First-principles data

r2SCAN molecular dynamics run on molybdenum(IV) sulfide, S primary knock-on atom (PKA), 2H polytype, coordinated by 3 Mo, 150-atom supercell, T = 0 K, r2SCAN+rVV10 lattice parameters, recoil direction about 3° from [10-10] and 65° from the direction to a bonded neighbor, impact parameter 1.4 Å with the Mo atom 3.7 Å ahead, single trajectory at a recoil energy of 15.7 eV finished: kinetic energy of the struck atom (at 38.71 fs) = 2.89 eV, kinetic energy of the struck atom (at 61.2 fs) = 0.97 eV, kinetic energy of the struck atom (at 87.09 fs) = 0.13 eV, kinetic energy of the struck atom (at 134.46 fs) = 0.25 eV, kinetic energy of the struck atom (at 198.56 fs) = 0.47 eV, kinetic energy of the struck atom (at 299.13 fs) = 0.08 eV
binary-encounter-Bethe (BEB) theory on Hartree-Fock orbitals with an ωB97M-V threshold run on gaseous Fe(dmbd)(CO)2, name: dicarbonyl(2,3-dimethylbutadiene)iron (remark: not checked against measurements; a ground state's spin is unsure) finished: electron-impact ionization rate coefficient (Maxwellian electrons, kT = 2 eV) = 9.5e-16 m³/s, electron-impact ionization rate coefficient (Maxwellian electrons, kT = 3 eV) = 5.3e-15 m³/s
RPBE on r2SCAN+rVV10 geometries run on short-circuited CoSi2(001)/Hf0.5Zr0.5O2(001)/CoSi2(001) capacitor with a ferroelectric Pca2_1 film and Si-terminated electrodes, 8 cation planes thick, ordered alloy, fluorite-type CoSi2 strained to fit the film, abrupt single-domain model, polarization counted from cubic fluorite, with 1/2 O removed and 1/2 F added for each outermost cation at its top interface (remark: not checked against measurements; the electrode is strained by up to 5.1%) finished: difference between the polarities in the two interfaces' mean electron barrier (polarized up minus down) = 0.36 eV, energy difference between the polarities (polarized up minus down) = -0.15 J/m²
RPBE//rev-vdW-DF2 run on CH3CH2OH* → CH3CH2O* + H* on Ir(111) precovered with 7.8 Cl/nm², slab cell with a surface area of 1.03 nm² (remark: not checked against measurements; the layer rearranges into a higher form than its reference, and a lower one may exist; the search may have missed a lower arrangement of the layer) finished: reaction energy (each species adsorbed separately) = 1.04 eV
PBEsol on rescaled r2SCAN geometries (VASP) run on boron monoarsenide (F-43m), Li interstitial at the (111) coherent twin boundary, rotation twin, q = +1 (remark: not checked against measurements; uncertain by about 0.005 eV from the potential step across the fault) finished: segregation energy (on the lowest site in the fault, negative if bound, from the side of the polar fault on which the guest's energy is lower) = 0.018 eV, segregation energy (on the lowest site near the fault, negative if bound, from the side of the polar fault on which the guest's energy is lower) = -0.001 eV
DD-r2SCAN run on elemental silicon, Pt-C pair (Pt_Si–C_i), spin magnetic moments of 0 and 1 μB in charge states 0 and -1, respectively, metastable in charge state -1 (remark: the same atoms are lower as another defect; the spin is unsure) finished: transition level above valence band (0/-1) = 0.70 eV, transition level below conduction band (0/-1) = 0.45 eV
optB88-vdW//rev-vdW-DF2 run on reaction Rh(acac)(CO)2* + O* → Rh(CH3C(O)CHC(CH2)O)(CO)2* + OH* on Rh(211) precovered with 7.9 O per nm², 1.78 nm² cell, acac: acetylacetonate (remark: the same calculation in rev-vdW-DF2 missed its lab check on clean surfaces' barriers; the barrier may be too high, as the path starts above the reactants' lowest state; the layer rearranges into a higher form than its reference, and a lower one may exist; it binds differently on the clean surface; the clean surface's cell may differ in width) finished: energy of the transition state less that on the clean surface, both relative to the gas = 3.43 eV
r2SCAN run on Be (P63/mmc), in tension along [0001], other stresses relaxed finished: true tensile stress (at 15% tensile strain) = 24.8 GPa, true tensile stress (at 17.5% tensile strain) = 24.9 GPa, true tensile stress (at 20% tensile strain) = 24.8 GPa, true tensile stress (at 22.5% tensile strain) = 24.6 GPa, true tensile stress (at 25% tensile strain) = 24.1 GPa
binary-encounter-Bethe (BEB) theory on G0W0 levels//ωB97X-D3(BJ) run on gaseous GeCl2(NHMe2), name: dichloro(dimethylamine)germanium (remark: this method missed its lab check) finished: peak total electron-impact ionization cross section = 19.6 Å²
r2SCAN run on 4H-carborundum, C-Ga pair (C_Si–Ga_Si), lowest-energy configuration for each charge state (remark: not checked against measurements) finished: lowest principal value of the elastic dipole (positive if it expands the crystal) (charge 0) = -13.5 eV, middle principal value of the elastic dipole (positive if it expands the crystal) (charge 0) = -5.6 eV, highest principal value of the elastic dipole (positive if it expands the crystal) (charge 0) = -5.3 eV
r2SCAN+rVV10 run on Si0.5Ge0.5(100)-(2×1), with one Cl on each dimer atom, etch step (*Ge)GeCl3 + *Si-Cl → *Ge-*Si + GeCl4(g), where the two that stay were already bonded before the step (GeCl4 leaving, with a neighbour's Cl; once the site has reacted with 2 HCl), at the Ge that starts bonded to Cl at 2.15, Cl at 2.15, Cl at 2.16 and Ge at 2.49 Å, whose 2.49 Å bond breaks, 1.22 nm² cell (remark: not checked against measurements; includes the strain of a crowded layer; one random arrangement of the alloy) finished: reaction energy (to the separated products, at the best site found) = 1.74 eV
ωB97X-D3(BJ) run on gaseous Cr(CO)4(PMe3), name: tetracarbonyl(trimethylphosphine)chromium finished: Hirshfeld charge on the Cr atom = 0.21 e, least positive Hirshfeld charge on one carbonyl ligand = -0.16 e, most positive Hirshfeld charge on one carbonyl ligand = -0.09 e, Hirshfeld charge on the trimethylphosphine ligand = 0.25 e